DFT results

r²SCAN run on alpha-FASI (Amm2) finished: formation energy = -0.36 eV per atom
r2SCAN+rVV10 run on AgInGeTe4 (I-4) finished: formation energy = -0.22 eV per atom
r²SCAN run on Zr7O8N4 (P1) finished: formation energy = -3.02 eV per atom
r²SCAN run on HfSi2O6 (C2/c) finished: formation energy = -3.26 eV per atom
r²SCAN run on Y3RuO6 (R-3) finished: formation energy = -3.14 eV per atom
r²SCAN run on Sm2O2(CN2) (P-3m1) finished: formation energy = -2.34 eV per atom
r²SCAN run on NaAgZr2F11 (P-1) finished: formation energy = -3.36 eV per atom
r2SCAN+rVV10 run on AuAlSe2 (P42/m) finished: formation energy = -0.58 eV per atom
r2SCAN+rVV10 run on Cd5Te4S (R3m) finished: formation energy = -0.54 eV per atom
r²SCAN run on Ca4ZnO5 (I4) finished: formation energy = -2.84 eV per atom
r²SCAN run on GaAsO4 (gallium(III) arsenate) (I41md) finished: formation energy = -1.60 eV per atom; vs experimental value: GaAsO4 (P3121): formation enthalpy -240.6 kcal/mol (298 K)
r²SCAN run on Ca2MgRuO6 (P21/c) finished: formation energy = -2.37 eV per atom